gaseous Mg(allyl)2⁺, doublet, cation of: bis(allyl)magnesium by ωB97X-D3(BJ) => minimum center–ligand bond length r(Mg–C) 2.163 Å, center-to-ligand d_max(Mg–C) 2.597 Å, allyl-Mg-allyl angle 169 degrees
amorphous InGaZnO₄ cooled from the melt at 3 K/ps, O atom (bonded to 2 In and 1 Zn; 3.14 Å from the defect) at an O vacancy holding one H (charge +1; as H on metal; the missing O was bonded to 3 Ga; nearest metals Ga at 1.6 Å, Ga at 2.1 Å, Ga at 2.7 Å, Ga at 2.8 Å and In at 3.3 Å) by LAK on r²SCAN geometries (remark: such values missed their lab check; a learned potential made the glass; includes a lasting rearrangement of the glass) => ¹⁷O quadrupole coupling C_Q (eQV_zz/h) 4.11 MHz
Si(111), with one H on each top Si atom, band of the Si-H stretch of SiH bonded to three Si (5 modes per cell) at the reacting site before the step Si-H* + SiMe3(NMe2) → Si-SiMe3* + HNMe2, 1.2 nm² cell by r²SCAN+rVV10 => minimum harmonic wavenumber among the band's modes 2144 1/cm, upper end of the band's harmonic frequency range 2151 1/cm
gas-phase reaction GeCl2(PH3) → GeCl2 + PH3 by a collision-limit estimate on r²SCAN-D4//PBE0-D3(BJ) (remark: not checked against measurements) => upper limit of log10 k∞ (k∞ in s⁻¹) at 200 °C 11.9, upper limit of log10 k∞ (k∞ in s⁻¹) at 300 °C 12.7